DFT results

Calculations on Ti4GaC2Se (P-6m2, hexagonal) with GGA-PBEsol yield a density of states within about 0.2 eV of the Fermi energy of 0.265 states/eV per atom, an isotropic shear modulus μ (Hill approximation) of 124.3 GPa, a polycrystalline Young's modulus (Hill) of 296.0 GPa, a c11 of 328.3 GPa, a c12 of 74.56 GPa and a c13 of 82.68 GPa.
With HSE, we obtain for intermetallic ZnGa4Al5 (P2/m, monoclinic) a density of states within about 0.2 eV of the Fermi energy of 0.370 states/eV per atom.
Calculations on the (11-20) surface of Cr2HfVN4 (R3m) (7.6 Å film) with GGA-PBEsol (remark: doubtful) yield a density of states within about 0.2 eV of the Fermi energy of 0.508 states/eV per atom, a degree of spin polarisation around E_F of 5.87 % and a maximum atom-resolved spin moment of 2.195 Bohr magnetons.
Calculations on the (11-20) surface plane of magnesium boride (MgB) (R-3m, rhombohedral) (9.4 Å slab) with vdW-DF3-opt1 (remark: doubtful) yield a density of states within about 0.2 eV of the Fermi energy of 0.336 states/eV per atom.
Calculations on a slab cut parallel to the (10-10) plane of triiron aluminide (Fe3Al) (t_film ≈ 9 Å, surface ∥ parent {10-10}_hex, Ru replacing the outermost Fe) with LDA yield a density of states within about 0.2 eV of the Fermi energy of 0.983 states/eV per atom, a degree of spin polarisation around E_F of 5.27 % and a maximum atom-resolved spin moment of 1.882 Bohr magnetons.
Calculations on the (100) surface of CoPt3Ni2 (C2/m) (19.4 Å film) with PBEsol+SOC yield a density of states within about 0.2 eV of the Fermi energy of 1.429 states/eV per atom, a maximum atom-resolved spin moment of 1.929 Bohr magnetons and a highest atom-resolved orbital moment m_L in absolute value of 0.125 Bohr magnetons.
With r²SCAN, we obtain for the (101) surface plane of intermetallic CoNi5 (P4/mmm, tetragonal) (11.9 Å slab) a density of states within about 0.2 eV of the Fermi energy of 1.000 states/eV per atom, a degree of spin polarisation around E_F of -71.64 % and a maximum atom-resolved spin moment of 2.061 Bohr magnetons.
With HISS, we obtain for the (100) surface plane of zirconium tantalum silicide (ZrTaSi) (P4/nmm, tetragonal) (3.8 Å slab) a density of states within about 0.2 eV of the Fermi energy of 0.594 states/eV per atom.